First-principles data

Formula & Symmetry & Functional & Remark & E$_{form}$ [eV/atom] \\
\hline
Ti5Ir & P4/mmm & PET-OMAD-S (machine-learned potential) & - & -0.31 \\
HfTiSe$_4$ & C2/c, no. 15 & SevenNet-l3i5 (machine-learned potential) & doubtful: it includes the strain energy of another functional's geometry & -1.22 \\
Y4RuNi3 & P4/mmm & HSE & - & -0.41 \\
Ti$_4$IrAu & P4/mmm, no. 123 & GGA-PBEsol & - & -0.54 \\
Ti2PtNiCu2Al2 & P-4m2 & DFT-LDA & doubtful: it includes the strain energy of another functional's geometry & -0.63 \\
ScYN$_2$ & P4/nmm, no. 129 & vdW-DF & doubtful: it includes the strain energy of another functional's geometry & -2.07 \\
InGa2N2As & P3m1 & DFT-LDA & doubtful: it includes the strain energy of another functional's geometry & -0.35 \\
Mg5ZnSe & P4/mmm & AM05 & - & -0.14 \\
BeZnTeSe & Cc & HSE & - & -0.70 \\
CaPd$_2$Au$_4$ & I4/mmm, no. 139 & r2SCAN-L & doubtful: it includes the strain energy of another functional's geometry & -0.43 \\
LaMn$_2$Si$_2$ & I4/mmm, no. 139 & r²SCAN & doubtful & -0.54 \\
NbSi$_5$Mo$_2$Ru$_4$ & I4/mmm, no. 139 & r²SCAN & - & -0.42 \\
Cu$_2$CdGeS$_3$Te & Cm, no. 8 & PET-OMat-S (machine-learned potential) & - & -0.33 \\
Au$_4$AgSn$_3$ & Pmm2, no. 25 & r2SCAN+SOC & - & -0.08 \\
Nb$_5$WC$_3$ & P3m1, no. 156 & MACE-MPA-0 (machine-learned potential) & - & -0.45 \\
CaMgAl$_2$ & Fm-3m, no. 225 & DFT-LDA & doubtful: it includes the strain energy of another functional's geometry & -0.13 \\
BaZnAgGe$_2$ & I-4m2, no. 119 & r2SCAN+D3(BJ) & - & -0.41 \\
TaIn$_3$ & I4/mmm, no. 139 & optB88-vdW & - & 0.32 \\
MgLaZnIn2 & I-4m2 & PBEsol+D3(BJ) & - & -0.35 \\
In$_2$C$_3$N$_6$ & R-3c, no. 167 & rev-vdW-DF2 & - & 0.00 \\
WGeSi & P-62m, no. 189 & r²SCAN & - & 0.43 \\
Zr$_2$AlO & P6$_3$/mmc, no. 194 & GGA-PBEsol & - & -1.50 \\
InB$_3$N$_2$As$_2$ & P3m1, no. 156 & r2SCAN+SOC & - & 0.11 \\
SnPbAuI$_7$ & P1, no. 1 & LAK & doubtful: it includes the strain energy of another functional's geometry & -0.62 \\